Calculated properties

At the HSE06 ΔSCF on r²SCAN+rVV10 geometries level, a surface Ge atom (bonded to H and 2 Ge, and to F of the adsorbate; level with the adsorbate-free surface's top heavy atom) beside reacted NF3 (split into F2N (on Ge) and F (on Ge)) on H/Ge(100)-(2×1) (1 ML, one H per dimer atom) (0.78 nm⁻² coverage) (remark: a 3p hole stands in for the 3d one; other products may be lower) shows a Ge 3d5/2 binding energy (referenced to the vacuum level of the adsorbate-free surface, calibrated to one measured line) of 34.69 eV and a binding energy offset of the germanium 3d5/2 photoemission peak from the substrate's own peak of 0.99 eV.

At the r²SCAN ΔSCF on r²SCAN+rVV10 geometries level, a surface Ge atom (bonded to 3 Si, and to B of the adsorbate; 0.4 Å below the adsorbate-free surface's top heavy atom) beside reacted BCl3 (split into BCl2 (on Ge) and Cl (on Si)) on Si0.5Ge0.5(100)-p(2×2) (clean, asymmetric-dimer model) (0.82 nm⁻² coverage) (remark: its lab check passed, but had no case like this; one random arrangement of the alloy; a 3p hole stands in for the 3d one; other products may be lower) shows a Ge 3d5/2 binding energy (referenced to the vacuum level of the adsorbate-free surface, calibrated to one measured line) of 34.01 eV, a binding energy offset of the germanium 3d5/2 photoemission peak from the substrate's own peak of 0.09 eV, an initial-state contribution to the Ge 3d5/2 core-level shift relative to the substrate peak of -0.06 eV and a final-state contribution to the Ge 3d5/2 core-level shift relative to the substrate peak of 0.15 eV.